DFT results

According to r²SCAN, Sr₉Te₂SeC₉ [#189] has a formation energy from the elements of -0.70 eV per atom.
According to rMS-RPBEl, Ba₅BiSbO₂ [#8] (remark: doubtful: it includes the strain energy of another functional's geometry) has a formation energy from the elements of -1.63 eV per atom.
At the BEEF-vdW level, Fe₆InGaB [#174] (ferromagnetic) shows a formation energy from the elements of -0.02 eV per atom.
According to HSE06, TaMoN2 [Pmm2] (Pmm2 order with 33% unlike pairs) (remark: doubtful: it includes the strain energy of another functional's geometry) has a formation energy from the elements of -0.76 eV per atom.
At the HSE06 level, ordered Si₀.₁₂₅Ge₀.₈₇₅ [#115] (remark: doubtful: it includes the strain energy of another functional's geometry) shows a formation energy from the elements of 0.01 eV per atom.
According to PBEsol, K2PbGe2Te4 [C2/m] has a formation energy from the elements of -0.46 eV per atom.
At the r2SCAN+rVV10 level, ZnSnGePAs [#1] shows a formation energy from the elements of -0.07 eV per atom.
According to AM05, VGa [#63] (remark: doubtful: it includes the strain energy of another functional's geometry) has a formation energy from the elements of -0.18 eV per atom.